{"compound": "CaSn4", "space_group": "Cmcm", "method": "r2SCAN", "volume-specific absorption cross-section σ_abs/V of a small sphere in H₂O (400–700 nm) [μm²/μm³]": 11, "volume-specific absorption cross-section σ_abs/V of a small sphere in H₂O (700–1350 nm) [μm²/μm³]": 2.4}
{"compound": "LaPdCu4", "space_group": "F-43m", "method": "r2SCAN", "volume-specific absorption cross-section σ_abs/V of a small sphere in H₂O (400–700 nm) [μm²/μm³]": 19, "volume-specific absorption cross-section σ_abs/V of a small sphere in H₂O (700–1350 nm) [μm²/μm³]": 5.9}
{"compound": "tetragonal Sr2MgGa4Sn3 intermetallic", "space_group": "P-4m2", "method": "r2SCAN", "volume-specific absorption cross-section σ_abs/V of a small sphere in H₂O (400–700 nm) [μm²/μm³]": 12, "volume-specific absorption cross-section σ_abs/V of a small sphere in H₂O (700–1350 nm) [μm²/μm³]": 4.1}
{"compound": "CoPdAu", "space_group": "P4/nmm", "method": "r2SCAN", "volume-specific absorption cross-section σ_abs/V of a small sphere in H₂O (400–700 nm) [μm²/μm³]": 19, "volume-specific absorption cross-section σ_abs/V of a small sphere in H₂O (700–1350 nm) [μm²/μm³]": 3.7}
{"compound": "tetragonal Ti9NbAl2 intermetallic", "space_group": "P4/mmm", "method": "r2SCAN", "volume-specific absorption cross-section σ_abs/V of a small sphere in H₂O (400–700 nm) [μm²/μm³]": 14, "volume-specific absorption cross-section σ_abs/V of a small sphere in H₂O (700–1350 nm) [μm²/μm³]": 4.4}
{"compound": "hexagonal HoOs2 intermetallic", "space_group": "P6_3/mmc", "method": "r2SCAN", "volume-specific absorption cross-section σ_abs/V of a small sphere in H₂O (400–700 nm) [μm²/μm³]": 11, "volume-specific absorption cross-section σ_abs/V of a small sphere in H₂O (700–1350 nm) [μm²/μm³]": 3.6}
{"compound": "orthorhombic NbRu6Ga5 intermetallic", "space_group": "Cmmm", "method": "r2SCAN", "volume-specific absorption cross-section σ_abs/V of a small sphere in H₂O (400–700 nm) [μm²/μm³]": 9.0, "volume-specific absorption cross-section σ_abs/V of a small sphere in H₂O (700–1350 nm) [μm²/μm³]": 8.5}
{"compound": "tetragonal NbW4Ir5 intermetallic", "space_group": "P4/mmm", "method": "r2SCAN", "volume-specific absorption cross-section σ_abs/V of a small sphere in H₂O (400–700 nm) [μm²/μm³]": 8.7, "volume-specific absorption cross-section σ_abs/V of a small sphere in H₂O (700–1350 nm) [μm²/μm³]": 5.0}
{"compound": "orthorhombic YAl intermetallic", "space_group": "Cmcm", "method": "r2SCAN", "volume-specific absorption cross-section σ_abs/V of a small sphere in H₂O (400–700 nm) [μm²/μm³]": 23, "volume-specific absorption cross-section σ_abs/V of a small sphere in H₂O (700–1350 nm) [μm²/μm³]": 7.2}
{"compound": "tetragonal BaRhZn2In intermetallic", "space_group": "P4/mmm", "method": "r2SCAN", "volume-specific absorption cross-section σ_abs/V of a small sphere in H₂O (400–700 nm) [μm²/μm³]": 13, "volume-specific absorption cross-section σ_abs/V of a small sphere in H₂O (700–1350 nm) [μm²/μm³]": 6.8}
{"compound": "RhIr2B2", "space_group": "P21/m", "method": "r2SCAN", "volume-specific absorption cross-section σ_abs/V of a small sphere in H₂O (400–700 nm) [μm²/μm³]": 14, "volume-specific absorption cross-section σ_abs/V of a small sphere in H₂O (700–1350 nm) [μm²/μm³]": 5.4}
{"compound": "tetragonal SrPtGe2Si", "space_group": "I4mm", "method": "r2SCAN", "volume-specific absorption cross-section σ_abs/V of a small sphere in H₂O (400–700 nm) [μm²/μm³]": 15, "volume-specific absorption cross-section σ_abs/V of a small sphere in H₂O (700–1350 nm) [μm²/μm³]": 5.7}